formula	space group	method	wavenumber of the lowest-lying optical phonon at the Brillouin zone centre (negative if imaginary) [1/cm]
cadmium metatantalate	#12	SevenNet-l3i5 (machine-learned potential)	79.79
ordered AlAs₀.₅Sb₀.₅	#115	SCAN	88.27